Compound	Symmetry	Theory	Re(ε) at 633 nm	Dielectric loss factor ε″ at 633 nm wavelength
cubic ScMgNiIr	No. 216	r²SCAN	-8.3	11
hexagonal BaGaSi	No. 194	r²SCAN	12	11
tetragonal YCu$_4$Ge$_2$	No. 136	r²SCAN	-1.3	16
orthorhombic Hf$_5$Ru$_6$Al	No. 71	r²SCAN	10	23
hexagonal CoIn	No. 191	r²SCAN	-1.5	18
SrCaMg2Si2	P-3m1	r²SCAN	15	26
tetragonal Ti$_4$FePt$_5$	No. 123	r²SCAN	1.6	18
cubic CrMnFeSi	No. 216	r²SCAN	28	33
tetragonal Mg$_2$Rh$_2$As	No. 127	r²SCAN	3.8	18
tetragonal Ir$_2$ZnIn	No. 123	r²SCAN	1.0	17
orthorhombic Ba$_3$Pd$_2$Zn$_3$	No. 63	r²SCAN	-6.3	12
orthorhombic Nd$_2$NiB$_{10}$	No. 55	r²SCAN	4.3	14
tetragonal La$_2$MgPd$_4$Si$_3$	No. 115	r²SCAN	-1.9	12
tetragonal Sc$_2$Cu$_4$Ga$_3$Al	No. 115	r²SCAN	-4.1	11
monoclinic Rh$_6$PtGa	No. 12	r²SCAN	-29	32
Pd8InTe2	C2/m	r²SCAN	-7.7	22